Simulation summary

AlBAs2 [P-4m2], P substituting for As (next to 2 Al and 2 B), 1 in 16 by PBEsol+D3(BJ) (remark: doubtful: it includes the strain energy of another functional's geometry) → substitution energy -0.4 eV
N3 Y1 Zr2 [#139], (001) slab, film thickness 20.9 Å by HSE → work function 2.0 eV
C1 Hf2 Ni1 [#63] by r²SCAN → energy of formation -0.8 eV per atom
Ga2 N3 Sc1 [#36], Ge substituting for Ga (site 2 of 2), 1/8 substitution by r²SCAN → theoretical widest gap near the Fermi level 2.699 eV, theoretical gap between filled and empty levels 0.000 eV
Cd1 Hg1 Se1 Te1 [#115], Zn substituting for Cd, 1/8 substitution by HSE → theoretical widest gap near the Fermi level 0.509 eV, theoretical gap between filled and empty levels 0.509 eV
Co5 Zr1 [#216], neutral vacancy on the Zr sublattice, 24-atom supercell by r²SCAN → mean outward shift of the defect site's first shell of neighbours -0.092 Å, largest shift of a host atom 0.226 Å
In2 O5 Sr2, slab cut parallel to the (100) plane, thickness: approx. 14 Å, indexing: ordered cell, substitution: Pb for outermost Sr by rev-vdW-DF2 → electron affinity 3.3 eV
Cu5 Mg1 [#216], Pb substituting for Mg, 1/4 substitution by GAM → substitution energy 0.4 eV
SrZn4Ge3 [P4/mmm] by r²SCAN+rVV10+SOC → density of states within about 0.4 eV of the Fermi level 0.203 states/eV per atom
C2 Hf1 Zr1 [#164] by HSE → density of states within about 0.4 eV of the Fermi level 0.108 states/eV per atom
Pd2 Se2 Y7 [#44], neutral vacancy on the Y sublattice (next to 2 Pd and 2 Se), 33-atom supercell by r²SCAN → mean outward shift of the defect site's first shell of neighbours 0.068 Å, largest shift of a host atom 0.177 Å
Fe2 O5 Zr1 [#63] by r²SCAN → lattice constant a 3.795 Å, lattice constant b 10.07 Å, lattice constant c 10.38 Å